Computed values

C_O defect near the interface between amorphous HfO2 and the amorphous In3GaZn2O8 beneath it, 6.4 Å from interface 2 on the amorphous In3GaZn2O8 side
functional: HISS
remark: one site in one model; the glass itself may hold the carrier; includes a wider rearrangement of the stack; the same calculation in HSE06 missed its lab check
trap energy ET − EV for the +6/+4 transition, with respect to the a-In3GaZn2O8 valence band: 2.71 eV